Computed values

* YbPdAs [P-62m], at 6 GPa: r2SCAN-L cell volume per atom 18 Å³/atom
* Ba3GeAlSn2 [Imm2, No. 44], ε_[100] = -4.5%, uniaxial: HSE cell volume per atom 34 Å³/atom
* AlAg2 [Cmcm, No. 63]: GGA-PBEsol cell volume per atom 16 Å³/atom
* Ag5ZrSc4 [P4/mmm, No. 123]: GGA-PBEsol cell volume per atom 19 Å³/atom
* RuSr3O6 [C2/m, No. 12], ε_[100] = -1%, uniaxial: r²SCAN cell volume per atom 15 Å³/atom
* Cs2RbCd12As9 [Cmmm]: GGA-PBEsol cell volume per atom 27 Å³/atom
* Zr4RuAlC2 [P-6m2]: r²SCAN cell volume per atom 16 Å³/atom
* D022 InPd3, under biaxial strain of -3% in the (001) plane: MS-B86bl cell volume per atom 16 Å³/atom